DFT results

bare RuAl(110), surface Ru atom (bonded to 2 H, 6 Al and 4 Ru, and to B of the adsorbate; 0.3 Å above the adsorbate-free surface's top heavy atom) beside intact adsorbed B2H6, coverage 1.00 per nm²
functional: PBEsol ΔSCF on r2SCAN+rVV10 geometries
remark: its lab check passed, but had no case like this; at best metastable, as a reacted form is lower
Ru 3d5/2 BE shift from the substrate signal: 0.45 eV